DFT results

- MoNbSSe3 in P3m1, neutral Nb monovacancy (VNb), periodic cell with 24 atoms: DFT (LDA) (remark: doubtful: the average over energy may be far from the value at the Fermi level itself, and can even change the other way) density of states within about 0.4 eV of the Fermi level 0.296 states/eV per atom
- CaHfIrZn in F-43m, neutral Zn-on-Hf antisite, 32-atom cell: DFT (PBEsol) density of states within about 0.4 eV of the Fermi level 0.555 states/eV per atom
- Al2Ni in P-3m1, neutral H in an interstitial position (H_i), periodic cell with 27 atoms: r2SCAN+rVV10 density of states within about 0.4 eV of the Fermi level 0.378 states/eV per atom
- hexagonal copper(II) sulfide, neutral Cu monovacancy (VCu) (3-fold site), periodic cell with 36 atoms: DFT (PBE) density of states within about 0.4 eV of the Fermi level 0.393 states/eV per atom
- Zn2SrSb2 in P-3m1, neutral H in an interstitial position (H_i), periodic cell with 30 atoms: WC density of states within about 0.4 eV of the Fermi level 0.103 states/eV per atom
- RhRu3 in Imm2: PBE+SOC density of states within about 0.4 eV of the Fermi level 0.992 states/eV per atom
- CuAl in P-6m2: DFT (PBE) (remark: doubtful) density of states within about 0.4 eV of the Fermi level 0.234 states/eV per atom
- AgMg14Sb in P-6m2, neutral Mg self-interstitial (Mg_i), periodic cell with 32 atoms: DFT (r2SCAN) density of states within about 0.4 eV of the Fermi level 0.348 states/eV per atom
- Al3Cu2 in P-3m1: DFT (r2SCAN) density of states within about 0.4 eV of the Fermi level 0.232 states/eV per atom
- RuScP in P-62m, Hf-on-Sc substitution (HfSc), x_Hf = 11.1%: DFT (PBE) density of states within about 0.4 eV of the Fermi level 0.395 states/eV per atom
- Ru2Cl3Br3 in Pm: PBE+D3(BJ) (remark: doubtful) density of states within about 0.4 eV of the Fermi level 0.576 states/eV per atom
- MoW2NbSe8 in Pmm2, neutral Mo-on-W antisite defect (MoW) (site 1 of 2), periodic cell with 24 atoms: PBE+D3(BJ) density of states within about 0.4 eV of the Fermi level 0.266 states/eV per atom
- delta-titanium hydride in Fm-3m, O-on-H substitution (OH), 1 of 16 replaced: DFT (PBE) density of states within about 0.4 eV of the Fermi level 0.449 states/eV per atom
- Al2Li3 in R-3m, Pb-on-Al substitution (PbAl), 1 of 14 replaced: SCAN density of states within about 0.4 eV of the Fermi level 0.169 states/eV per atom
- NbWS2Se2 in P3m1, neutral Nb-on-W antisite, 24-atom cell: PBE+D3(BJ) (remark: doubtful) density of states within about 0.4 eV of the Fermi level 0.514 states/eV per atom
- AlYSi in Cmcm, neutral Al-on-Y antisite defect (AlY), periodic cell with 36 atoms: DFT (LDA) density of states within about 0.4 eV of the Fermi level 0.350 states/eV per atom